DFT results

Within r²SCAN-D4//rev-vdW-DF2, gaseous Y2(OtBu)2(C5H5)4 in the saturated vapor over solid Y2(OtBu)2(C5H5)4 (molecular crystal, space group P21/c, 2 formula units per primitive cell, hypothetical packing copied from the Er analogue) (remark: the same calculation in rev-vdW-DF2 missed its lab check on differences between like compounds; melting and decomposition are ignored; this method overstates metal-organics' vapor pressures, on average over tenfold; a very soft mode may overstate the entropy and pressure) is found to have a gas-phase mole fraction at the 1 Torr saturation temperature of 0.34. gaseous Ti2(OiPr)6Cl2 in the saturated vapor over solid Ti2(OiPr)6Cl2 (molecular crystal, space group P43212, 4 formula units per primitive cell) was studied in r²SCAN-D4//rev-vdW-DF2 (remark: the same calculation in rev-vdW-DF2 missed its lab check on differences between like compounds; melting and decomposition are ignored; this method overstates metal-organics' vapor pressures, on average over tenfold; a very soft mode may overstate the entropy and pressure), where its gas-phase mole fraction at the 1 Torr saturation temperature equals 0.00015. gaseous In2(C8H18As)2(Et)4 in the saturated vapor over solid In2(C8H18As)2(Et)4 (C8H18As has SMILES CC(C)(C)[As-]C(C)(C)C) (molecular crystal, space group P2/c, 2 formula units per primitive cell) was studied in PBE0-D4//rev-vdW-DF2 (remark: the same calculation in rev-vdW-DF2 missed its lab check on differences between like compounds; melting and decomposition are ignored; this method overstates metal-organics' vapor pressures, on average over tenfold), where its gas-phase mole fraction at the 1 Torr saturation temperature equals 1. gaseous GaC9H23N2O in the saturated vapor over solid Ga2(C7H17N2O)2(Me)4 (C7H17N2O has SMILES CN(C)CC([O-])CN(C)C) (molecular crystal, space group P-1, 1 formula unit per primitive cell, hypothetical packing copied from the In analogue, an ordered model of a disordered crystal) was studied in r²SCAN-D4//rev-vdW-DF2 (remark: the same calculation in rev-vdW-DF2 missed its lab check on differences between like compounds; melting and decomposition are ignored; this method overstates metal-organics' vapor pressures, on average over tenfold), where its gas-phase mole fraction at the 1 Torr saturation temperature equals 0.98. gaseous In2(C5H9O2)2(C4H9)4 in the saturated vapor over solid In2(C5H9O2)2(C4H9)4 (C5H9O2 has SMILES [O-]CC1CCCO1, C4H9 has SMILES [CH2-]C(C)C) (molecular crystal, space group P-1, 1 formula unit per primitive cell, hypothetical packing copied from the Al analogue) was studied in PBE0-D4//rev-vdW-DF2 (remark: the same calculation in rev-vdW-DF2 missed its lab check on differences between like compounds; melting and decomposition are ignored; this method overstates metal-organics' vapor pressures, on average over tenfold), where its gas-phase mole fraction at the 1 Torr saturation temperature equals 1.